Calculated properties

With HSE06 on r2SCAN geometries, we obtain for an In atom (bonded to 6 O; 2.67 Å from the defect) at interstitial H (charge +1; as a hydroxyl; nearest metals Zn at 2.4 Å, Ga at 2.5 Å, In at 2.7 Å, Zn at 2.8 Å and Zn at 2.9 Å) in a-InGaZnO (In:Ga:Zn = 1:2:1) (remark: such values missed their lab check, which had only other elements; a learned potential made the glass) a quadrupole coupling C_Q of ¹¹⁵In of -178 MHz. Calculations on an In atom (bonded to 7 O; to 6 O without the defect; 1.92 Å from the defect) at an O vacancy with one H 6.8 Å away (charge +1; as H on metal; the missing O was bonded to 2 In, 1 Ga and 1 Zn; the metals nearest to the vacant site are Zn at 1.9 Å, In at 1.9 Å, Ga at 2.3 Å, In at 2.5 Å and In at 3.4 Å) in amorphous In-Ga-Zn oxide (In:Ga:Zn = 3:2:1) with LAK on r2SCAN geometries (remark: such values missed their lab check, which had only other elements; a learned potential made the glass; includes a lasting rearrangement of the glass) yield a quadrupole coupling C_Q of ¹¹⁵In of 101 MHz. Calculations on an In atom (bonded to 4 O at 2.05 to 2.08 Å) in amorphous In-Zn oxide (In:Zn = 2:1) (defect-free, quenched sample 7) with r2SCAN with semicore states (remark: such values missed their lab check, which had only other elements; a learned potential made the glass) yield a quadrupole coupling C_Q of ¹¹⁵In of 179 MHz. Calculations on an In atom (bonded to 5 O; 3.18 Å from the defect) at interstitial H (charge -1; as a hydroxyl; nearest metals In at 2.5 Å, In at 2.7 Å, In at 2.8 Å, Ga at 2.8 Å and Ga at 2.9 Å) in a-InGaZnO (In:Ga:Zn = 10:1:1) with DFT (r2SCAN) (remark: such values missed their lab check, which had only other elements; a learned potential made the glass; it may ionize in a larger cell; metals trap two of the electrons, and in HSE06 such forms are almost never as stable as charge +1) yield a quadrupole coupling C_Q of ¹¹⁵In of -218 MHz and a field-gradient asymmetry η of 0.83. Calculations on an In atom (bonded to 6 O; to 7 O without the defect; 2.37 Å from the defect) at an O vacancy with one H 3.4 Å away (charge -1; as H on metal; the missing O was bonded to 3 In and 1 Zn; the metals nearest to the vacant site are Ga at 1.6 Å, In at 1.7 Å, In at 2.4 Å, Zn at 3.0 Å and In at 3.6 Å) in a-InGaZnO (In:Ga:Zn = 2:1:1) with HSE06 on r2SCAN geometries (remark: such values missed their lab check, which had only other elements; a learned potential made the glass; metals trap two of the electrons, and in HSE06 such forms are almost never as stable as charge +1) yield a quadrupole coupling C_Q of ¹¹⁵In of 185 MHz. With HSE06 on r2SCAN geometries, we obtain for an In atom (with a share of the trapped electrons; neighbours O at 2.05, 2.19 and 2.34 Å; nearest metal In at 2.97 Å; 2.4 Å from the defect) at interstitial H (charge -1; as a hydroxyl; nearest metals Zn at 2.2 Å, In at 2.4 Å, In at 2.5 Å, In at 2.7 Å and In at 3.1 Å) in amorphous In-Zn oxide (In:Zn = 5:1) (remark: such values missed their lab check, which had only other elements; a learned potential made the glass; the structure isn't a minimum in HSE06; it may ionize in a larger cell; metals trap two of the electrons, and in HSE06 such forms are almost never as stable as charge +1; includes a lasting rearrangement of the glass) a quadrupole coupling C_Q of ¹¹⁵In of -431 MHz and a field-gradient asymmetry η of 0.47. With LAK on r2SCAN geometries, we obtain for an In atom (bonded to 5 O at 2.10 to 2.18 Å) in amorphous In-Ga-Zn oxide (In:Ga:Zn = 4:1:1) (defect-free, quenched sample 5) (remark: such values missed their lab check, which had only other elements; a learned potential made the glass) a quadrupole coupling C_Q of ¹¹⁵In of -162 MHz. With HSE06 on r2SCAN geometries, we obtain for an In atom (bonded to 4 O; 3.84 Å from the defect) at an O vacancy (charge +2; the missing O was bonded to 4 Zn; nearest metals Zn at 1.8 Å, Zn at 1.9 Å, Zn at 2.0 Å, Zn at 2.1 Å and Zn at 3.0 Å) in amorphous indium zinc oxide with an atomic In:Zn ratio of 1:3 (remark: such values missed their lab check, which had only other elements; a learned potential made the glass) a quadrupole coupling C_Q of ¹¹⁵In of 211 MHz. With DFT (r2SCAN), we obtain for an In atom (bonded to 6 O; 2.98 Å from the defect) at interstitial H (charge +1; as a hydroxyl; nearest metals Zn at 2.3 Å, Zn at 2.4 Å, Ga at 2.4 Å, Ga at 2.5 Å and In at 3.0 Å) in a-InGaZnO (In:Ga:Zn = 2:3:1) (remark: such values missed their lab check, which had only other elements; a learned potential made the glass) a quadrupole coupling C_Q of ¹¹⁵In of 219 MHz and a field-gradient asymmetry η of 0.56. Calculations on an In atom (bonded to 5 O at 2.09 to 2.22 Å) (the lower in coupling of 2 such) in amorphous In-Ga oxide (In:Ga = 3:1) (defect-free, quenched sample 6) with LAK on r2SCAN geometries (remark: such values missed their lab check, which had only other elements; a learned potential made the glass) yield a quadrupole coupling C_Q of ¹¹⁵In of 148 MHz. With r2SCAN with semicore states, we obtain for an In atom (bonded to 6 O at 2.12 to 2.25 Å) in amorphous indium gallium oxide with an atomic In:Ga ratio of 2:1 (pristine, quenched model 8) (remark: such values missed their lab check, which had only other elements; a learned potential made the glass) a quadrupole coupling C_Q of ¹¹⁵In of -124 MHz. Calculations on an In atom (bonded to 6 O; 3.82 Å from the defect) at an O vacancy holding two H (charge 0; as two H on metals; the missing O was bonded to 2 In and 2 Zn; nearest metals In at 2.0 Å, Zn at 2.1 Å, Zn at 2.2 Å, In at 2.9 Å and Ga at 3.1 Å) in a-InGaZnO (In:Ga:Zn = 1:1:4) with LAK on r2SCAN geometries (remark: such values missed their lab check, which had only other elements; a learned potential made the glass) yield a quadrupole coupling C_Q of ¹¹⁵In of -181 MHz.